Computed values

| compound | symmetry | measured | theory | remark | E$_{form}$ [eV/atom] |
|---|---|---|---|---|---|
| SrBaTi$_2$O$_6$ | Fm-3m | - | DFT-PBEsol | - | -3.24 |
| InAlO$_2$ | P4/mmm | - | MACE-MPA-0 (machine-learned potential) | doubtful: it includes the strain energy of another functional's geometry | -1.63 |
| SnGe$_3$Te$_4$ | Cmmm | - | MACE-MPA-0 (machine-learned potential) | - | -0.15 |
| ZrTi$_2$PdSi$_4$ | Pm | - | PET-OMat-S (machine-learned potential) | - | -0.61 |
| GaScN$_2$ | P-4m2 | - | PET-OMat-S (machine-learned potential) | - | -1.01 |
| Be$_3$ZnO$_3$Te | Pm | - | DFT-PBE | doubtful: it includes the strain energy of another functional's geometry | -1.64 |
| MgCdZn$_2$O$_4$ | P1 | - | DFT-PBE | doubtful: it relaxed to a cell whose proportions differ from the given one's by over 8% | -1.60 |
| Mo3ReS8 | P-6m2, no. 187 | - | PET-MAD-S 1.6 (machine-learned potential) | doubtful: it includes the strain energy of another functional's geometry | -0.84 |
| B$_6$Al$_2$P$_7$As | P3m1 | - | r²SCAN+rVV10 | doubtful: it includes the strain energy of another functional's geometry | -0.26 |
| Sc4InN5 | R-3m | - | DFT-PBE | - | -1.45 |
| Tl2Te5 | I4/m | - | optB88-vdW | doubtful: it includes the strain energy of another functional's geometry | 0.01 |
| Pt$_6$ZnAl | P4/mmm | - | DFT-PBE | - | -0.50 |
| InScO$_3$ | R3c | - | SCAN | doubtful: it includes the strain energy of another functional's geometry | -2.85 |
| delta-vanadia | - | V2O5 (orthorhombic, Pmmn): formation enthalpy = -1551 kJ/mol (298 K) | DFT-PBE | - | -2.23 |
| Ba3Zr2S4Te3 | I4mm | - | DFT-PBE | - | -1.54 |
| Sn$_2$Te$_3$S | Cm | - | PBEsol+D3(BJ) | doubtful: it includes the strain energy of another functional's geometry | -0.17 |
| HfZr$_2$TiSi$_4$ | Pm | - | DFT (r2SCAN) | doubtful: it includes the strain energy of another functional's geometry | -0.88 |
| LaAlO3 | P63/mmc | LaAlO3 (perovskite, R-3c): formation enthalpy = -1801.6 kJ/mol (298 K) | DFT (r2SCAN) | - | -3.39 |
| HfNbO6Pb2 | P4/mmm, no. 123 | - | DFT-PBE | doubtful: it includes the strain energy of another functional's geometry | -2.23 |
| WSnS$_4$ | P-6m2 | - | PET-OMat-S (machine-learned potential) | doubtful: it includes the strain energy of another functional's geometry | -0.33 |
| TiTaGe$_2$Si$_2$ | C2 | - | DFT-PBE | - | -0.39 |
| IrPt$_3$Ni$_4$Si$_8$ | Pm | - | DFT-PBE | - | -0.57 |
| B$_2$NP | P-4m2 | - | DFT-PBE | - | -0.29 |
| LiNbS3 | R3c | - | revPBE | doubtful: it includes the strain energy of another functional's geometry | -0.93 |